Calculated properties

| crystal | space group | theory | result |
|---|---|---|---|
| (O2)RhF6 | P-1 | r2SCAN+rVV10 | elastic constant (C46) -0.3 GPa; elastic constant (C56) 1.2 GPa |
| V5Mo2Al2 | P-1 | DFT-r2SCAN | elastic constant (C24) -3.5 GPa; elastic constant (C25) 2.0 GPa; elastic constant (C34) 7.3 GPa; elastic constant (C35) -10.5 GPa |
| scandium iron telluride (Sc4FeTe) | C2/c | DFT-r2SCAN | elastic constant (C33) 82.8 GPa |
| nickel manganese oxide (NiMn2O6) | P-31m | r2SCAN+U | elastic constant (C44) 58.6 GPa; elastic constant (C15) -2.3 GPa |
| quaternary Heusler RuCoVSi | - | DFT-r2SCAN | elastic constant (C44) 112 GPa |
| intermetallic LaNiZnSn2 | P4/nmm | DFT-r2SCAN | elastic constant (C44) 12.6 GPa |
| yttrium ruthenium sulfide (Y6RuS4) | Cmcm | DFT-r2SCAN | elastic constant (C44) 30.1 GPa |
| iridium indium boride (Ir5In2B4) | Cm | DFT-r2SCAN | elastic constant (C55) 35.0 GPa; elastic constant (C15) 9.3 GPa; elastic constant (C25) -22.2 GPa |